DFT results

Crystal, Symmetry, Method, Elastic constant C44 [GPa], Poisson's ratio (Hill average), Vickers hardness (empirical estimate) [GPa], Longitudinal speed of sound in a polycrystal [km/s], Transverse speed of sound in a polycrystal [km/s], Elastic Debye temperature [K]
ordered AlAs0.25Sb0.75, P3m1, MACE-MPA-0 (machine-learned potential), 23.30, 0.298, 3.862, 4.698, 2.518, 275.0